Computed values

BaBe8As2P4 (space group Immm) by HSE06 => calculated direct band gap 0.39 eV
CuBe (space group P213), (100) surface by r2SCAN => surface energy 1.80 J/m^2
Mg2AlAsN4 (space group I-4) by HSE06 => calculated direct band gap 4.62 eV, calculated E_gap with SO coupling 4.62 eV
antimony(III) telluride (Sb2Te3) (space group P-3m1), temperature: 600, bands: hse06, carriers: electrons, doping: 19 by r²SCAN's bands fitted to HSE06's (with spin-orbit coupling) => band-gap energy of the bands employed, from HSE06 with spin-orbit coupling (SOC) 0.16 eV
HgIn2Se2 (space group P-6m2) by r2SCAN => net magnetic moment μ 0.00 Bohr magnetons per atom
KNa3Li2AlAs3 (space group P-1) by HSE06 => calculated band gap 1.65 eV
As4LiMgY3 (space group P2/m) by r²SCAN+rVV10 => net magnetic moment μ 0.00 Bohr magnetons per atom
BiNd2O (space group P4/nmm) by phonons alone in r²SCAN, at 300 K => electron λ_mfp (300 K, r2SCAN) 5.1 nm
COsRe2 (space group P6_3/mmc) by PBEsol => net magnetic moment μ 0.00 Bohr magnetons per atom
AgGaS3Zn (space group Cm) by strained cells' stresses (r²SCAN) => P-wave modulus (AMSET input) 106 GPa
CoPaPb (space group F-43m), temperature: 300 by Boltzmann equation in r²SCAN => directionally averaged lattice thermal conductivity κL at 300 K from the r2SCAN phonon BTE 9.34 W/mK, κ_lat along the lowest-conductivity axis (T = 300 K, BTE, r²SCAN) 9.34 W/mK, ratio of largest to smallest principal lattice thermal conductivity at 300 K from the phonon Boltzmann equation at the r²SCAN level 1.00, mean relative phonon linewidth at 300 K (BTE, r2SCAN) 1.50 %, fractional contribution of intermode tunnelling to κph at T = 300 K from the phonon Boltzmann equation in r2SCAN 2.00 %
Cu10Mn3S8 (space group Cc) by r2SCAN => ΔHf -0.46 eV atom⁻¹
B4ReTa (space group P-6m2) by r2SCAN => net magnetic moment μ 0.00 Bohr magnetons per atom
Li3Mn3Sb2 (space group Cm) by r2SCAN => G-modulus 31 GPa, tensile modulus 76 GPa
O6SnTi2 (3 1 1) surface (space group Pbcn) by r2SCAN => surface energy 1.16 J/m^2
C4Lu2ScTc (space group Immm) by r2SCAN => cell volume per atom 12.5 Å³/atom